formula	case	theory	remark	rate coefficient for ionization by electron impact (Maxwell–Boltzmann distribution, k_BT_e = 2 eV) [m³/s]	rate coefficient for ionization by electron impact (Maxwell–Boltzmann distribution, k_BT_e = 3 eV) [m³/s]	rate coefficient for ionization by electron impact (Maxwell–Boltzmann distribution, k_BT_e = 5 eV) [m³/s]	rate coefficient for ionization by electron impact (Maxwell–Boltzmann distribution, k_BT_e = 10 eV) [m³/s]
gaseous Ti(OtBu)	name: (tert-butoxo)titanium	binary-encounter-Bethe (BEB) theory on G0W0 levels//ωB97X-D3(BJ)	not checked against measurements; a ground state's spin is unsure	2.3e-15	9.6e-15	3.9e-14	1.5e-13